Computed values

compound  system  theory  remark  solute segregation energy to the free TiN fracture surface relative to a substitutional site in bulk Mo (negative if bound) [eV]
V segregant at the Ti-terminated Mo(110)/TiN(111) coincidence interface  one solute per 0.98 nm² of interface, lattice-matched at 14:13 surface cells with a 0.8° twist, mismatch strain of 0.2% and -2.7% taken up by TiN  r²SCAN  not checked against measurements; an idealized interface, with no sites tried inside the TiN  1.15